First-principles data

Compound; Symmetry; Functional; Remark; Energy of mixing from BP and AlP in the F-43m structure [meV/atom]
AlBP₂; P4̄m2, no. 115; SevenNet-l3i5 (machine-learned potential); doubtful: the cell and its end members may not have kept one structure; 121.6
AlB₃P₄; P4̄3m, no. 215; PBE+D3(BJ); -; 249.8